the aqueous conversion of [Ti(C3H3O4)2(OH)2(H2O)] (octahedral, singlet, ligand bound by 3 carboxyl O, protonated at carboxyl O ×2) to [Ti(C3H2O4)(C3H3O4)(OH)(H2O)2] (octahedral, singlet, ligand bound by 3 carboxyl O, protonated at carboxyl O), balanced by liquid water; ligand, in any protonation state: malonate | ωB97M-V/SMD//B3LYP-D4 with 12 explicit outer waters and a learned potential's vibrations (remark: not checked against measurements; unsure by about 10 kJ/mol) | standard free energy change ΔG° at 25 °C 2.0 kJ mol⁻¹
amorphous Al2O3 with 7.2 OH per nm², FC6H4NH2 adsorbed, 1.11 nm² cell | transition-state theory on r²SCAN+rVV10 (remark: not checked against measurements; one patch of a glass that a learned potential made; the slab has a lower form) | Arrhenius parameter E$_{a}$ of molecular desorption at 250 °C 1.31 eV | log₁₀ of the Arrhenius prefactor for desorption of the intact molecule, in s⁻¹, at 250 °C 18.4 | log10(k$_{des}$/s⁻¹) for molecular desorption at 150 °C 2.8 | log10(k$_{des}$/s⁻¹) for molecular desorption at 250 °C 5.8 | log10(k$_{des}$/s⁻¹) for molecular desorption at 350 °C 7.8 | log10(k$_{des}$/s⁻¹) for molecular desorption at 450 °C 9.2
β-Si$_{3}$N$_{4}$(0001) terminated with 6.0 NH$_{2}$ and 6.0 NH groups per nm², reaction N-H* + ZrCp(NMe2)3 → N-Zr(C5H5)(NMe2)2* + HNMe2 (first ligand exchange), 1.50 nm² cell | rev-vdW-DF2//r²SCAN+rVV10 (remark: r2SCAN+rVV10 missed its lab check on barriers; includes a rearrangement after desorption) | effective energy barrier including the desorption step (largest climb from any state to any later state) 1.17 eV
gas-phase ion-pair formation e⁻ + Nb(NtBu)Cl3 → Nb(NtBu)Cl2⁺ + Cl⁻ + e⁻ | r²SCAN-D4//ωB97X-D3(BJ) (remark: not checked against measurements) | E$_{th}$ (thermochemical, 0 K) 8.58 eV
transition state in the aqueous cleavage of the Zn-O bond of Zn(OH)(H2O)2-OIn(OH)2(H2O) (a cluster model of an oxide of In, Ga, Zn or Sn, such as IGZO or ITO) by OH⁻, 3 further explicit waters, etchant at 1 mol/L, hydrolysis; at this point: Zn-O breaks | B3LYP-D4/C-PCM | Zn–O distance to the leaving group 2.562 Å | abs(ν$_{imag}$) 114 cm^-1
a 2-atom Al cluster on bare monoclinic HfO2(-111), unreacted with the surface | rev-vdW-DF2 (remark: the same calculation in r2SCAN+rVV10 missed its lab check; the heaped form may be barely stable, or a saddle) | energy of the heaped or upright form less the flat-lying form 0.67 eV
the gas-phase dissociative ionization e⁻ + AsOBr3 → AsBr3 + O⁺ + 2 e⁻ | PBE0-D3(BJ)//ωB97X-D3(BJ) (remark: not checked against measurements) | E$_{th}$ (thermochemical, 0 K) 16.75 eV
NiAl(110) with 4.3 Cl per nm² on its terrace, etch step *AlCl + *Cl → AlCl2(g) (the Al is an adatom, and takes Cl from the terrace), 0.92 nm² cell | rev-vdW-DF2//r²SCAN+rVV10 (remark: not checked against measurements; a higher saddle may lie on the way; the open-shell product is less sure) | overall activation barrier including product desorption (maximum energy increase from any state to a subsequent one) 3.10 eV
bare TiC(100), reaction H2 → H* + H*, 1.21 nm² cell, gas at 10 Pa | transition-state theory on r²SCAN+rVV10 (remark: this method missed its lab check on barriers; the product can fall back, so it assumes a further step that takes 1 s) | log10 of the net turnover frequency in s⁻¹ at 150 °C, neglecting competing reactions -4.6 | log10 of the net turnover frequency in s⁻¹ at 250 °C, neglecting competing reactions -3.2 | log10 of the net turnover frequency in s⁻¹ at 350 °C, neglecting competing reactions -2.4 | log10 of the net turnover frequency in s⁻¹ at 450 °C, neglecting competing reactions -2.5
the reaction MoO2Br2* + H* → MoO2Br* + HBr* on Mo(110) precovered with 10.7 H per nm², 1.12 nm² cell | optB88-vdW//rev-vdW-DF2 (remark: the same calculation in rev-vdW-DF2 missed its lab check on clean surfaces' barriers; it may split as it lands; only an estimate, as no saddle converged) | barrier height from the separately adsorbed reactants 2.72 eV
the gas-phase reaction TaCl4(NHtBu) → TaCl4(NH2) + Me2C=CH2 | ωB97M(2)//PBE0-D3(BJ) (remark: not checked against measurements) | enthalpy change of the reaction at 298 K 69.3 kJ mol⁻¹
elementary step SiClF$_{2}$* → SiClF* + F* on Si-terminated MoSi$_{2}$(10$\bar{1}$1) (hexagonal phase) | harmonic transition-state theory on RPBE//rev-vdW-DF2 | decadic logarithm of the forward rate coefficient in s⁻¹ at 200 °C 11.8 | decadic logarithm of the forward rate coefficient in s⁻¹ at 300 °C 11.9 | decadic logarithm of the forward rate coefficient in s⁻¹ at 400 °C 11.9 | common logarithm of the rate constant of the back reaction in s⁻¹ per site, at 300 °C and unit coverages 10.4
regular Zn-O bond near the a-HfO$_{2}$/a-InGaZn$_{4}$O$_{7}$ interface, 1.9 Å into the amorphous InGaZn4O7 from interface 2, total charge 0, reaction: among the atoms of Zn-O + HF, a step that breaks Zn-O, Zn-F, O-Hf, Hf-O and O-H and forms Zn-F, O-Hf, O-H and Hf-O | r²SCAN + harmonic transition-state theory (remark: one path at one site in one model; a more direct path may be much lower; may include a change elsewhere in the stack; an end point may not be fully relaxed; only H's modes are counted; no tunnelling; not checked against measurements) | hydrogen/deuterium rate ratio of the forward reaction at 125 °C 1.7 | hydrogen/deuterium rate ratio of the forward reaction at 400 °C 1.6 | hydrogen/deuterium rate ratio of the back reaction at 125 °C 1.5 | hydrogen/deuterium rate ratio of the back reaction at 400 °C 1.4
electron-induced cleavage of a free P(NH$_{2}$)$_{2}$ molecule into neutral P(NH$_{2}$), the NH$_{2}$⁺ fragment ion and 2 outgoing electrons | r²SCAN-D4//ωB97X-D3(BJ) (remark: not checked against measurements; a ground state's spin is unsure) | E$_{th}$ (thermochemical, 0 K) 14.24 eV
the aqueous cleavage of the Si-N bond of Si(NHSiH3)2(OH)-NHSiH3 (a cluster model of silicon nitride) by H2F3⁻, 3 further explicit waters, etchant at 1 mol/L, associative path | PBE0-D3(BJ)/SMD//B3LYP-D4 (remark: this method missed its lab check; in ωB97M-V/SMD it lies below a neighboring minimum, so is no barrier from that side) | Gibbs energy of the Si–N cleavage transition state (TS2) at 25 °C measured from the reactants at infinite separation 16.8 kJ mol⁻¹
Si dangling bond (backed by three Si) with added H near the interface of nitrided SiO2 on Si(001), 1.4 Å into the Si from interface 1 | r²SCAN (remark: one site in one model; this method missed its lab check) | Si-H bond length, charge state 0 1.487 Å | harmonic Si-H stretching-mode wavenumber (q = 0) 2196 cm^-1 | anharmonic Si-H stretch LVM frequency, charge state 0 2129 cm^-1 | harmonic Si–deuterium stretch wavenumber, q = 0 1580 cm^-1 | anharmonic Si–D stretching-mode wavenumber (q = 0) 1545 cm^-1
(111) face of bare gold, ordered monolayer of the carboxylic acid C13H26O2 (R-COOH → RCOO* + ½ H2, R = dodecyl), 4.58 molecules per nm², 1 per cell | rev-vdW-DF2 (remark: this kind of calculation missed its lab check; such changes were mostly too negative; without the herringbone reconstruction) | coating-induced work function change -0.89 eV
A15 Nb$_{3}$Bi, r2SCAN structure | LAK + Boltzmann transport with a constant mean free path (remark: not checked against measurements) | orbital MR (B ⊥ I, Bλ = 100 T nm, three-axis average) 8.4 % | orbital MR (B ⊥ I, Bλ = 1000 T nm, three-axis average) 140 % | orbital LMR at B × MFP = 100 T nm (mean of three axes) 3.2 % | orbital LMR at B × MFP = 1000 T nm (mean of three axes) 34 %
gaseous Rh(CO)2(NO), name: dicarbonyl(nitrosyl)rhodium | CCSD(T)//ωB97X-D3(BJ) (remark: not checked against measurements; a large triples correction) | first adiabatic ionization energy 8.43 eV
gaseous Ta(CF3)F4⁺, doublet, cation of: tetrafluoro(trifluoromethyl)tantalum | ωB97X-D3(BJ) | maximum F-Ta-F angle 117 °
amorphous SiO$_{2}$ with 4.1 Si-CH$_{3}$ groups/nm², Sn atom (in a molecule with no bond to the surface; bonded to 4 N) of intact adsorbed Sn(NMe2)4, coverage 0.69 per nm² | HSE06 ΔSCF on r²SCAN+rVV10 geometries (remark: not checked against measurements; one small patch, and a learned potential made the glass) | core-level Sn 3d5/2 binding-energy shift (relative to Sn bonded to 4 N in gaseous Sn(NMe2)4) -0.59 eV
amorphous indium gallium zinc oxide with an atomic ratio of In:Ga:Zn = 4:1:1, O atom (bonded to 3 In and 1 Zn; 3.87 Å from the defect) at interstitial H (charge -1; as H on metal; nearest metals In at 1.8 Å, In at 2.0 Å, In at 2.4 Å, In at 3.2 Å and In at 3.6 Å) | HSE06 on r²SCAN geometries (remark: such values missed their lab check; a learned potential made the glass; the structure isn't a minimum in HSE06; usually not the lowest form at this charge; includes a lasting rearrangement of the glass) | C_Q (e²qQ/h) of ¹⁷O 2.39 MHz
porous organosilicate glass (SiCOH) with a CH3:Si ratio of 2:3 (Si$_{27}$C$_{18}$O$_{45}$H$_{54}$ model), one Ne atom, at one cell's bottleneck, centred 2.93 Å from the nearest atom of the undisturbed glass, closest contact Ne to H 2.93 Å | r²SCAN+rVV10 (remark: not checked against measurements; the glass is a bond-switching model; what the saddle joins is unconfirmed; a lower path may be missing) | gas permeation barrier, taken as the maximum insertion energy along the easiest path through the glass with respect to the free gas -0.04 eV | diffusion barrier (highest point on the lowest-barrier path through the glass, relative to the lowest-energy site) 0.09 eV | change in the permeation barrier due to zero-point motion 0.00 eV
SiH3N(CH3)2 adsorbed on Si-terminated C49-TiSi2(021) (axes a < c < b) | detailed balance with unit sticking on optB88-vdW//rev-vdW-DF2 (remark: the same calculation in rev-vdW-DF2 missed its lab check on binding energies; the surface itself rearranges) | log10 k$_{des}$ (s⁻¹) at 200 °C 7.1 | log10 k$_{des}$ (s⁻¹) at 300 °C 9.2 | log10 k$_{des}$ (s⁻¹) at 400 °C 10.6